HSE06 gives the complex formed by substitutional Mg on the Al site and substitutional Zr on the Al site (MgAl–ZrAl) in α-Al2O3 (charge -1, spin 1/2, about C1 symmetry, nucleus: Al with 6 O at 1.78 to 2.00 Å, 3.62 Å from the atom with the most spin) (remark: the isotropic part lacks core polarization) a ²⁷Al isotropic hyperfine coupling constant of 25.1 MHz and a ²⁷Al anisotropic hyperfine constant b (A∥ = a + 2b) of 1.17 MHz. PBEsol on HSE06 geometries predicts that the complex formed by substitutional Y on the Al site and a N self-interstitial (Y_Al–N_i) in 2H-AlN (charge +1, spin 1, about C1 symmetry, nucleus: Al with 5 N at 1.85 to 2.30 Å, 2.3 Å from the atom with the most spin) (remark: the isotropic part lacks core polarization) has a ²⁷Al isotropic hyperfine coupling constant of 8.29 MHz and a ²⁷Al anisotropic hyperfine constant b (A∥ = a + 2b) of 2.27 MHz.